First-principles data

Compound; Case; Functional; Remark; Solution energy (taking up fluorite CeO2 and giving off monoclinic HfO2) [eV per Ce]
freestanding (100)-oriented Hf0.5Zr0.5O2 thin film 6 cation layers thick, cut from the ferroelectric orthorhombic Pca2_1 phase; polar axis c, Hf and Zr in alternate planes, 1×2 cell, bare, doped with 1 Ce for Hf per 51 Å² cell, dopants in the middle layers; LDA on r²SCAN+rVV10 geometries; not checked against measurements; 0.525